Crystal  Symmetry  Functional  Enthalpy of formation [eV per atom]
rhombohedral BaAg2Sn  R-3m, no. 166  SevenNet-0 (machine-learned potential)  -0.37